[GGA-PBEsol] Ti4CP2N(11-20) surface in P-3m1, 6.3 Å thick: N(E) within ~0.2 eV of E_F = 0.525 states/eV per atom
[HSE06] Ti2CoNi2Si4(11-20) surface in P3m1, 7.7 Å thick (remark: doubtful: it includes the strain energy of another functional's geometry): surface energy σ = 2.19 J/m2
[r²SCAN] Ir7Rh2(0001) surface in P-31m, 13.2 Å thick: N(E) within ~0.2 eV of E_F = 1.145 states/eV per atom
[GGA-PBEsol] HfCoSi3 in Cmmm, (100) surface, 7.6 Å film: N(E) within ~0.2 eV of E_F = 0.615 states/eV per atom